DFT results

[r2SCAN on HSE06 geometries] c-Si, Taᵢ, charge +2, spin 3/2, about Td symmetry, nucleus: Si with 4 Si at 2.35 to 2.36 Å, 9.73 Å from the atom with the most spin, mean of 12 alike (remark: sensitive to the k-mesh): net spin on the atom (in its Voronoi cell) = 0.003 electrons